Calculated properties

Q: What does r²SCAN give for La3NiAlS7 (P63, #173)?
A: The formation energy is -2.0 eV per atom.

Q: What does r2SCAN+rVV10 give for FePb2Sb (P-1, #2)?
A: The density is 8.93 g/cm³, the energy above competing phases is 62 meV/atom, the cohesive energy is 3.45 eV/atom and the states at Fermi level is 0.38 per eV per atom.

Task: estimate the r2SCAN+rVV10 result for BiSbS (P4/nmm, #129).
Answer: density 7.79 g/cm³, energy above competing phases 194 meV/atom, cohesive energy 2.87 eV/atom and states at Fermi level 0.34 per eV per atom

Task: estimate the r2SCAN+U result for Co3ZrO5 (Pc, #7).
Answer: formation energy -2.1 eV per atom

Task: estimate the r²SCAN result for Mn2ZnGaGe2 (P4mm, #99).
Answer: volume 16 Å³ per atom

Task: estimate the r²SCAN result for AlTi2N3 (R3m, #160).
Answer: density 4.64 g/cm³, energy above competing phases 69 meV/atom, cohesive energy 6.32 eV/atom and states at Fermi level 0.26 per eV per atom

Task: estimate the r2SCAN+rVV10 result for Li5MgSbTe2 (Imm2, #44).
Answer: formation energy -1.0 eV per atom

Task: estimate the r2SCAN+U result for Na15Co7O(CO3)14 (P-1).
Answer: volume 11 Å³ per atom

Q: What does r²SCAN give for the (10-12) PaOs3B surface (P-6m2, #187)?
A: The surface energy is 2.1 J/m².

Task: estimate the r²SCAN result for Ga7Ge2 (P-1, #2).
Answer: formation energy 0.0 eV per atom

Task: estimate the r²SCAN result for ZrSi2-type hafnium disilicide (treated as non-magnetic).
Answer: density 8.02 g/cm³, cohesive energy 5.79 eV/atom and states at Fermi level 0.21 per eV per atom
In experiments on HfSi2 (C49, Cmcm), the density is 8030 kg/m³.

Task: estimate the r2SCAN+rVV10 result for Co3Se4 (C2/m).
Answer: largest atomic moment 2.04 μB, magnetisation 0.00 T, size of the spin polarisation at Fermi level 0.00 % and lead of parallel spins over the best other order -63.4 meV per magnetic atom